Simulation summary

r²SCAN+rVV10//rev-vdW-DF2 run on the reaction SiH3CH3* → SiH2CH3* + H* on Si-terminated CoSi2(111) precovered with 2.7 Me-amd per nm², 1.49 nm² cell, Me-amd: N,N'-dimethylacetamidinate (remark: the same calculation in rev-vdW-DF2 missed its lab check on clean surfaces' barriers; the layer has a lower arrangement that the search missed; counts from the reactant's rearranged layer; the top may be too high, as its layer is in a higher form than the reactant's) finished: TS energy vs. gas-phase reactant = 0.14 eV
r²SCAN+rVV10 on rev-vdW-DF2 geometries run on uncoated wurtzite-phase ZnO (10-10), ordered monolayer of the phosphonic acid C11H26NO3P (R-PO(OH)2 → RPO3H* + H*, R = 11-aminoundecyl, H* on a surface anion), 2.39 molecules/nm², 2 per cell (remark: this kind of calculation missed its lab check; such changes were mostly too negative; protons moved, so the layer isn't quite the equation's product) finished: work function shift relative to the uncoated surface, from the vacuum potential step in the absence of band bending = -0.01 eV
r²SCAN run on hexagonal Al3Ir (#194), free-standing 0.95 nm diameter [2-1-10] nanowire, 20 atoms/cell, cell formula Al15Ir5, competing magnetic solution, m_max = 0.08 μ_B, Σm_i = 0.15 μ_B finished: E − E(nonmagnetic) per 20-atom cell = -0.001 eV
DD-PBE0 on HSE06 geometries run on α-Ge, interstitial manganese, at the measured lattice, charge +1, spin 2, about C3v symmetry, nucleus: Ge with 4 Ge at 2.43 to 2.44 Å, 5.02 Å from the atom with the most spin, mean of 3 alike (remark: the isotropic part lacks core polarization) finished: ⁷³Ge isotropic HF parameter a = -1.79 MHz, ⁷³Ge dipolar hyperfine constant T (A∥ = a_iso + 2T) = -0.29 MHz
optB86b-vdW on r²SCAN geometries run on cubic HfN (#225), hafnium-site osmium, element-rich limits at μi = μi(pure element) or where a vacancy formation energy reaches zero, other compounds neglected (remark: not checked against measurements) finished: Os impurity formation energy in the Hf-rich limit, referenced to bulk Os = 5.44 eV, Os impurity formation energy in the N-rich limit, referenced to bulk Os = 3.78 eV
B3LYP-D4/C-PCM run on intermediate of the Ge(SiH3)3-OH + HCl reaction (SiGe cluster model, Ge–O cleavage, in water), 3 further explicit waters, etchant at 1 mol/L, its parts already together, associative path; at this point: adduct finished: Ge(central)–O(leaving) bond length = 2.508 Å, internuclear separation R(Ge–Cl) of the new bond = 2.381 Å, ∠(new ligand–central atom–leaving group) = 177 °
LC-ωPBE run on a Si dangling bond (backed by three Si) near the interface of HfSiO4 on Si(001), 0.5 Å into the Si from interface 2, the lower (001) face of Si against HfSiO4, total charge 0, reaction: Si• + HCl → Si-Cl + H (remark: one path at one site in one model; the released atom ends up bonded, not free; not checked against measurements) finished: energy of the final state relative to the initial state = -1.55 eV
r²SCAN+rVV10 run on β-Si3N4(0001) surface with 6.0 OH/nm² and 6.0 NH/nm², reaction O-H* + Si2Cl6 → O-Si(SiCl3)Cl2* + HCl (first ligand exchange; SiCl3 = trichlorosilyl), lateral cell size 1.50 nm² (remark: not checked against measurements; a more strongly bound state lies off this path; the gas binds more strongly elsewhere, from where a barrier would be higher) finished: ΔE_ads of the pre-reaction complex (negative when bound) = -0.46 eV
LDA run on Hf0.5Zr0.5O2 (polar orthorhombic, No. 29) doped with Sc on 6.25% of cation sites and Cl on 3.12% of anion sites, 0 GPa, Hf15Zr15Sc2O62Cl2 quasirandom supercell, single configuration, single domain, 1-axis on the long axis, 3-axis on the polarization vector as defined from cubic fluorite (remark: not checked against measurements) finished: elastic stiffness constant C11 = 399 GPa, elastic stiffness constant C22 = 380 GPa, elastic stiffness constant C33 = 358 GPa, elastic stiffness constant C23 = 127 GPa, elastic stiffness constant C13 = 119 GPa, elastic stiffness constant C12 = 162 GPa
PBEsol ΔSCF on r²SCAN+rVV10 geometries run on anatase TiO2(001) hydroxylated to 4.7 terminal OH groups/nm², C atom (in C4H10AlO; bonded to 3 H and C; one of 2 alike) of the adsorbed product of the step O-H* + AlMe2(OiPr) → O-AlMe(OiPr)* + CH4, areal coverage of 0.78 per square nanometer (remark: not checked against measurements; the real surface's full reconstruction is left out; the product may have lower forms) finished: C 1s core-level shift (CLS) referenced to the C atom with 3 H and one C as neighbors in an isolated AlMe2(OiPr) molecule = -0.39 eV
LAK with a full core hole on r²SCAN geometries run on amorphous InGaZnO4 of low density (5.53 g/cm³), O atom (neighbours Ga at 1.84 Å (which has 5 O), Zn at 1.95 Å (4 O), Zn at 1.98 Å (4 O), Zn at 2.28 Å (4 O)), defect-free, quenched sample 5, rearranged to a lower form, 1 eV broadening, energy scale calibrated to ZnO's measured peak (remark: such values missed their lab check; a learned potential made the glass) finished: O K-edge XANES onset energy at σ = 0.25 Mb = 532.41 eV, O K-edge XAS centroid (528–548 eV) = 538.45 eV, O K-edge NEXAFS peak position (1st of 2) = 535.2 eV, energy of the 2nd of 2 maxima in the oxygen K-edge X-ray absorption spectrum = 538.1 eV
r²SCAN+rVV10 run on one-third dissociated H2S monolayer on zinc-blende ZnS(110) (one molecule per surface Zn, fragments SH and H), band of the torsion of SH2 bonded to Zn (one mode per cell) at the reacting site after the step S-H* + MoO2Cl2 → S-MoO2Cl* + HCl, A_cell = 1.2 nm² (remark: the product may have lower forms; less sure, as it couples to atoms that were held) finished: harmonic vibrational wavenumber ν̃ = 306 cm^-1, harmonic wavenumber after deuteration (H → D) = 223 cm^-1
PBEsol run on grain boundary diffusion of Cu along the Σ5 (310)[001] symmetric tilt grain boundary in fcc Rh (remark: the same calculation in r2SCAN missed its lab check; may depend on the cell's width) finished: barrier to copper migration by an interstitial or interstitialcy mechanism along [001] = 1.67 eV, barrier to copper migration by an interstitial or interstitialcy mechanism along [1-30] = 1.05 eV
HSE06 ΔSCF on r²SCAN+rVV10 geometries run on bare Si0.5Ge0.5(100) in the p(2×2) buckled-dimer reconstruction, Hf atom (bonded to 3 N and 5 C, and to Ge of the surface) of intact adsorbed HfCp(NMe2)3, areal coverage of 0.82 per square nanometer (remark: not checked against measurements; one random arrangement of the alloy; partly dissociated, with a bond stretched by over 18%; at best metastable, as a reacted form is lower; less sure for a transition metal in a compound) finished: Hf 4f7/2 core-level shift relative to Hf bonded to 3 N and 5 C in gas-phase HfCp(NMe2)3 = 0.32 eV
RPBE//rev-vdW-DF2 run on decomposition of surface-bound SiH2I2 to surface-bound SiH2I and I on Si-terminated NbSi2(10-12) bearing an I precoverage of 5.2 per nm², lateral cell area: 1.53 nm² (remark: not checked against measurements; the surface itself rearranges; an adsorbed state may be short-lived) finished: reaction energy for separately adsorbed reactants and products = -0.64 eV
PBEsol ΔSCF on HSE06 geometries run on SiO2 on (11-20) 4H-SiC, O atom (bonded to 2 Si at 1.61 to 1.62 Å with an angle of 116°; 4.1 Å from the defect's centre; 1.4 Å into the amorphous SiO2 from the interface) at Si on C's site (charge 0; 2.0 Å into the 4H-SiC from the interface) in a stack (remark: atoms' shifts narrowly missed their lab check; one small model of the interface) finished: ΔEB(O 1s) relative to the same atom in the defect-free system = -0.35 eV, initial-state contribution to the O 1s core-level shift relative to the same atom without the defect = -0.84 eV, final-state contribution to the O 1s core-level shift relative to the same atom without the defect = 0.49 eV
r²SCAN+rVV10 run on zinc-blende Al0.75Sc0.25N co-doped with 4.17% Si on the cation sublattice and 4.17% C on the anion sublattice, cell and ions relaxed to zero stress, single Al34Sc12Si2C2N46 SQS cell finished: average volume per cation = 22.62 Å3
rev-vdW-DF2 on r²SCAN+rVV10 geometries run on glassy GeSe2, reaction Se-Se + HBr → Se-Br + H-Se of one molecule with one Se-Se bond, at one 2.34 Å bond picked for a low transition state and for a low product, with the attacked Se bonded to 1 Se and 1 Ge, and the leaving Se to 1 Se and 1 Ge at an angle of 101° to the bond (remark: barely checked against measurements; a learned potential made the glass; other bonds change too; probably about 0.2 eV too low, to judge by coupled cluster on molecules; the highest of 2 saddles; counted from a lower form of the glass) finished: E(TS) − E(free molecule) − E(empty glass) = 0.55 eV
r²SCAN with half a core hole run on non-crystalline In–Ga–Zn oxide with [In]:[Ga]:[Zn] = 4:1:1, O atom (neighbours Ga at 1.87 Å (which has 4 O), Ga at 1.98 Å (4 O), Zn at 2.05 Å (3 O), In at 2.18 Å (5 O); 2.54 Å from the defect) at an O vacancy (charge 0; the missing O was bonded to 2 In, 1 Ga and 1 Zn; nearest metals Zn at 1.7 Å, Ga at 1.7 Å, In at 2.4 Å, In at 2.4 Å and Ga at 3.3 Å) (remark: such values missed their lab check; a learned potential made the glass) finished: O K-edge absorption onset shift relative to the same atom without the defect = -0.66 eV, shift of the intensity-weighted mean energy of the O K-edge absorption vs. the same atom with the defect absent = -0.19 eV
CCSD(T)//ωB97X-D3(BJ) run on gas-phase dissociative electron attachment e⁻ + ScEt2(OH) → ScEt2 + OH⁻ (remark: not checked against measurements) finished: 0 K thermochemical limit for the reaction = 4.09 eV
r²SCAN+rVV10 on rescaled r²SCAN geometries run on trigonal Ni2Al3 (#164), S trapped at a vacancy of Ni, S neighboring 7 Al, incl. Ni vacancy formation, μ_S from S2(g), μ_Ni from pure Ni (remark: not checked against measurements) finished: solution energy E_sol excluding zero-point energy = 1.29 eV, zero-point-corrected dissolution energy (zero-point term from r²SCAN) = 1.32 eV
DD-r²SCAN run on wurtzite GaN, gallium-site cadmium complexed with gallium-site cadmium, net magnetization 2 μB (q = 0), 1 μB (q = -1) (remark: such values missed their lab check) finished: ħΩ (charge 0, 0/-1 configuration coordinate) = 29 meV, energy released on relaxing charge state -1 from the equilibrium geometry of charge state 0 to its own = 0.41 eV, HR factor, q = -1, starting at the q = 0 geometry = 8.9, ħΩ (charge -1, 0/-1 configuration coordinate) = 36 meV, FWHM at 0 K of the luminescence from electron capture by a centre of charge 0 = 0.36 eV
r²SCAN on HSE06 geometries run on monoclinic HfO2 (#14), hafnium-site barium complexed with an oxygen monovacancy, S = 1/2 center of charge +1 and roughly C1 symmetry, on the O site coordinated by 3 Hf at 2.08 Å on average (remark: this charge is never the stable one) finished: total barium spin population = 0.03 electrons, total hafnium spin population = -0.03 electrons, total oxygen spin population = 1.00 electrons
rev-vdW-DF2//r²SCAN+rVV10 run on pristine rutile GeO2(110), etch step *GeBr3 + HBr(g) → *GeBr3-Br + H (on 1 O) (HBr splitting its H-Br bond; once the site has reacted with 3 HBr), 1.07 nm² slab model (remark: not checked against measurements; other bonds change too; sensitive to the slab's thickness) finished: reaction energy from separated reactants to product = -1.67 eV